DFT results

Within DFT (r2SCAN), silicon carbide (space group F4̄3m) ([210] tensile deformation with full transverse and shear relaxation) is found to have a bond distance r_Si–C (bond with the largest elongation, ε_tensile = 0%) of 1.886 Å, a bond distance r_Si–C (bond with the largest elongation, ε_tensile = 1%) of 1.892 Å, a bond distance r_Si–C (bond with the largest elongation, ε_tensile = 2.5%) of 1.904 Å, a bond distance r_Si–C (bond with the largest elongation, ε_tensile = 5%) of 1.923 Å, a bond distance r_Si–C (bond with the largest elongation, ε_tensile = 7.5%) of 1.946 Å and a bond distance r_Si–C (bond with the largest elongation, ε_tensile = 10%) of 1.970 Å.